When a dilute Ba solute in ZrCuSiAs in P4/nmm is calculated with r2SCAN (remark: it replaces Zr), the solution energy at the solubility limit is 4.00 eV and the volume change of the host lattice is 22.4 Å³ per solute atom.
We ran HSE06 on the vacancy-hydrogen pair (V<sub>Si</sub>–H<sub>i</sub>) in zircon (ZrSiO<sub>4</sub>) (remark: the host may rearrange around v_Si–H_i(0)) and found that its magnetic moment (q = 0) is 1 μ_B.